Calculated properties

## trigonal Sc$_3$AgAu$_2$Al$_3$ intermetallic (space group P31c)
PET-OMAD-S (machine-learned potential) results
Voigt–Reuss–Hill shear modulus: 40.76 GPa
Young's modulus (Voigt–Reuss–Hill average): 107.7 GPa
Γ-point frequency of the computational cell's topmost phonon branch: 299.9 1/cm
ν$_{VRH}$: 0.321
longitudinal wave speed c$_L$ in a polycrystal: 4.601 km/s
transverse sound velocity v$_t$ of the polycrystalline aggregate: 2.364 km/s

## rhombohedral cesium potassium cadmium phosphide Cs$_2$K$_2$CdP$_2$ (space group R$\bar{3}$m)
B3PW91 results
computed width of the largest electronic gap close to E$_F$: 1.807 eV
computed HOMO-LUMO gap: 1.807 eV